DFT results

| Compound | Space group | Case | Method | Defect formation energy [eV] |
|---|---|---|---|---|
| Tb2BiO2 | I4/mmm | neutral Bi vacancy, Bi-rich | DFT-r2SCAN | 1.1 |
| olivine Mn₂GeS₄ | - | neutral vacancy on the Mn sublattice (VMn), Mn-rich chemical potential, lattice site 4c, frac. coords. [0.27, 0.25, -0.01] | DFT-r2SCAN | 3.0 |
| Zr₂Ge (zirconium germanide) | P6̄2m, No. 189 | neutral vacancy on the Ge sublattice (VGe), 1a position, fractional coordinates 0, 0, 0, germanium-rich environment | DFT-r2SCAN | 3.7 |
| La₆Pd₁₃Zn₄ intermetallic | Im3̄m, No. 229 | neutral vacancy on the La sublattice (VLa), lanthanum chemical potential at its upper limit | DFT-r2SCAN | 3.6 |
| ZnS (zinc sulfide) | P3m1, No. 156 | neutral vacancy on the S sublattice (VS), 1c position, (x, y, z) = (2/3, 1/3, 0.38), sulfur-rich regime | DFT-r2SCAN | 4.0 |
| LiNbO3-type ZnSnO₃ | - | neutral vacancy on the Zn sublattice (VZn), zinc chemical potential at its upper limit | DFT-r2SCAN | 6.4 |
| Sr₂Ta₂O₇ (strontium tantalum oxide) | Cmcm, No. 63 | neutral vacancy on the Ta sublattice (VTa), Ta-rich chemical potential, lattice site 4c, frac. coords. [0, 0.16, 0.25] | DFT-r2SCAN | 14.7 |
| Ag₂HfF₆ (silver hafnium fluoride) | P6̄2m, No. 189 | neutral vacancy on the F sublattice (VF), Wyckoff position 3g (0.66, 0, 0.5), F-rich limit | DFT-r2SCAN | 4.9 |
| BaCu₂O₂ (barium copper oxide) | I4₁/amd, No. 141 | neutral vacancy on the O sublattice (VO), oxygen chemical potential at its upper limit | DFT-r2SCAN | 4.2 |
| Ag₂OF₂ | C2/m, No. 12 | neutral vacancy on the F sublattice (VF), Wyckoff position 4i (0.31, 0, 0.38), F-rich limit | DFT-r2SCAN | 2.7 |
| Y₂CoIn₈ intermetallic | P4/mmm, No. 123 | neutral vacancy on the Y sublattice (VY), yttrium chemical potential at its upper limit | DFT-r2SCAN | 2.2 |
| Mo2Se3S | P3m1 | neutral S vacancy, S-rich | r²SCAN+rVV10 | 3.4 |